With LDA, we obtain for Al substituting for Zn (next to 4 Ir and 4 Zn) in TaIrZn2 in F-43m (1 in 16) (remark: doubtful: it includes the strain energy of another functional's geometry) a substitution energy of -0.59 eV.

Calculations on Nb2TiSnS4Se4 in C2/m with r²SCAN+rVV10 yield a mean distance from Sn to its 6 nearest neighbours of 2.547 Å and a mean distance from Ti to its 6 nearest neighbours of 2.448 Å.

Calculations on molybdenum mononitride in Cmcm, no. 63 with GGA-PBEsol yield a density of states within about 0.4 eV of the Fermi level of 0.396 states/eV per atom.

Calculations on Se substituting for S (site 4 of 6) in a sheet of Sb3AsS6 (1 in 18) with HISS (remark: doubtful: it relaxed to a cell whose proportions differ from the given one's by over 8%) yield an ionization potential of 6.34 eV.

Calculations on Cu<sub>6</sub>TaVTe<sub>8</sub> in P-4m2, no. 115 with MACE-MPA-0 (machine-learned potential) yield a bulk modulus of 29 GPa.

With HSE06, we obtain for the (100) surface of Tl<sub>6</sub>SePo<sub>2</sub> in C2/m, no. 12 (8.9 Å thick) a theoretical band gap of 0.00 eV.

Calculations on FrSnAs in P6<sub>3</sub>mc, no. 186 with HSE06 (remark: doubtful: it includes the strain energy of another functional's geometry) yield a formation energy of -0.35 eV per atom.

Calculations on MgPb<sub>2</sub>S<sub>2</sub>Se in P-3m1, no. 164 with SevenNet-l3i5 (machine-learned potential) yield a formation energy of -0.78 eV per atom.

Calculations on TaSn<sub>2</sub>Pt<sub>2</sub>Se<sub>10</sub> in P-3m1, no. 164 with r²SCAN+D3(BJ) yield a lattice constant a of 3.718 Å and a lattice constant c of 29.40 Å.

With PET-MAD-S 1.6 (machine-learned potential), we obtain for the (010) surface of CsNa<sub>2</sub>H<sub>2</sub>F in Immm, no. 71 (4.6 Å thick) a surface energy of 0.27 J/m².

With r²SCAN, we obtain for a neutral Ga vacancy defect in SrMg<sub>2</sub>AuGa in I4mm, no. 107 (25-atom supercell, referenced to the pure elements) a formation energy of 0.97 eV.

With GGA-PBEsol, we obtain for a neutral C vacancy defect (next to 3 Hf and 3 Ta) in Hf<sub>2</sub>Ta<sub>3</sub>VC<sub>6</sub> in C2/m, no. 12 (36-atom supercell, referenced to the pure elements) a formation energy of 0.76 eV.